Calculated properties

compound, space group, system, theory, result
NaPVO4, "I-4, no. 82", same cell size and shape as NaBVO4, r2SCAN, mean nearest-neighbour (NN) spacing 1.667 Å; mean distance between the phosphorus site and the 4 closest atoms 1.525 Å
ordered Sn0.25Si0.375Ge0.375, "Pm, no. 6", "+2% uniaxial deformation along [001], cell otherwise fixed", r2SCAN, mean nearest-neighbour (NN) spacing 2.466 Å; shortest Ge–X distance (X in the first shell) 2.410 Å; longest center-to-vertex distance in the Ge coordination polyhedron 2.670 Å
Mg2AgGaTe4, "I-42m, no. 121", "+4.5% uniaxial deformation along [001], cell otherwise fixed", HSE06, mean nearest-neighbour (NN) spacing 2.736 Å; shortest Mg–X distance (X in the first shell) 2.837 Å; longest center-to-vertex distance in the Mg coordination polyhedron 2.837 Å
CaPbHf2O6, "Imm2, no. 44", same cell size and shape as SrPbHf2O6, PBEsol, mean nearest-neighbour (NN) spacing 2.170 Å; mean distance between the calcium site and the 5 closest atoms 2.454 Å
Y2Sc3In2N7, "R3m, no. 160", "(0001) in-plane biaxial strain of -4.5%, no out-of-plane cell relaxation", HSE06, mean nearest-neighbour (NN) spacing 2.237 Å; shortest Sc–X distance (X in the first shell) 2.195 Å; longest center-to-vertex distance in the Sc coordination polyhedron 2.223 Å
Ta2O5, "Cmmm, no. 65", sheared by +1.8% between the [100] and [010] axes, PBEsol, mean nearest-neighbour (NN) spacing 1.930 Å; shortest Ta–X distance (X in the first shell) 1.900 Å; longest center-to-vertex distance in the Ta coordination polyhedron 2.195 Å
In2AlGaSe4, "P1, no. 1", "(001) in-plane biaxial strain of +1.6%, no out-of-plane cell relaxation", PBEsol, mean nearest-neighbour (NN) spacing 2.574 Å; shortest Ga–X distance (X in the first shell) 2.428 Å; longest center-to-vertex distance in the Ga coordination polyhedron 2.458 Å
Hf3ZrTi2Au3Cu3, Cmm2, "+2.4% uniaxial strain along [001], other dimensions held", r2SCAN, mean nearest-neighbour (NN) spacing 2.755 Å; shortest Hf–X distance (X in the first shell) 2.765 Å; longest center-to-vertex distance in the Hf coordination polyhedron 3.453 Å